Calculations on trigonal Ca2Mg(CO3)3 (space group P-3c1) with DFT-r2SCAN yield a max. principal κL (300 K, BTE, r2SCAN) of 3.29 W/mK.

With DFT-r2SCAN, we obtain for monoclinic K2CdZn2GeTe6 (space group C2/c) (temperature: 300) a max. principal κL (300 K, BTE, r2SCAN) of 0.33 W/mK, a mean κ_lat at 300 K with no phonon–isotope scattering (r2SCAN phonon BTE) of 0.28 W/mK, a proportion of heat-carrying phonon scattering due to four-phonon interactions in an r2SCAN BTE calculation at 300 K of 21.5 %, a phonon mean free path at 50% cumulative lattice thermal conductivity at 300 K (BTE, r2SCAN) of 4.9 nm, a BTE-calculated LTC along the a axis at 300 K using r2SCAN of 0.33 W/mK and a κL along b at 300 K (r2SCAN, phonon BTE) of 0.32 W/mK.